Computed values

Within DFT-PBEsol, Zn4CdMgO6 in P3m1 (uniaxial [1-100] strain of +0.5%) is found to have a unit cell dimension a of 3.297 Å, a c lattice constant of 16.04 Å, a crystallographic density Dx of 5.455 g/cm³, an avg. NN distance rNN of 1.986 Å, a d_min(O–first shell) of 1.951 Å and a first-shell O bond distance (max.) of 2.215 Å.